First-principles data

compound, method, remark, highest Γ-point phonon frequency [cm-1]
WC-type RuB, optB88-vdW, without LO-TO splitting, 515